Computed values

[HSE06 on r²SCAN geometries] amorphous InGaZnO4 of low density (4.75 g/cm³), Ga atom (bonded to 4 O; 3.89 Å from the defect) at an O vacancy holding two H (charge +2; as one H on metal and a hydroxyl; the missing O was bonded to 2 In and 1 Ga; nearest metals Ga at 1.7 Å, In at 2.0 Å, In at 2.4 Å, Ga at 3.3 Å and Zn at 3.8 Å) (remark: such values missed their lab check; a learned potential made the glass): ⁷¹Ga QCC (C_Q) = 25.6 MHz